formula; symmetry; system; method; remark; result
La4PtPd3; #25; Vac_La^{×} center (next to 3 Pd and 4 Pt), pure-element reservoirs, 32-atom supercell; PBEsol; doubtful; E_form 3.02 eV
Ba2HgO2Br2; #12; (010) facet, film thickness 10.6 Å; r2SCAN; -; CBM depth below vacuum 1.63 eV
SrPdF6; R-3m; (11-20) surface, 14.5 Å film; PBEsol; -; ionization energy 8.41 eV
Cs2PtCl2Br2; #25; Vac_Br^{×} center, simulation box of 28 atoms; HSE06; -; "calculated largest E_g near the Fermi energy 2.394 eV; calculated energy gap between occupied and unoccupied states 2.394 eV; M_tot per cell 1 Bohr magnetons; maximum atom-resolved spin moment 0.587 Bohr magnetons"